DFT results

YGe$_2$TaO$_8$ in I$\bar{4}$, No. 82
functional: DFT (LDA)
remark: doubtful: it includes the strain energy of another functional's geometry
formation energy from the elements: -2.80 eV atom⁻¹

InGa2Si in Pmmm
functional: SevenNet-l3i5 (machine-learned potential)
remark: doubtful: it relaxed to a cell whose proportions differ from the given one's by over 8%
formation energy from the elements: 0.20 eV atom⁻¹